Calculated properties

Within r2SCAN with a full core hole, an O atom (neighbours Ga at 1.93 Å (which has 5 O), Zn at 2.09 Å (4 O), Zn at 2.09 Å (4 O), In at 2.17 Å (6 O)) in underdense amorphous InGaZnO4 of density 4.75 g/cm³ (undefected host, quenched structure no. 7, broadening width 1 eV, energies corrected to reproduce the experimental peak in ZnO) (remark: not checked against measurements; a learned potential made the glass) is found to have an absolute height of the 1st of 3 peaks in the oxygen K-edge absorption spectrum of 1.12 Mb, an O K-edge XAS intensity at the top of peak 2 of 3 (as a cross section) of 0.71 Mb and a maximum cross-section of the 3rd of 3 peaks in the O K-edge absorption spectrum of 0.39 Mb.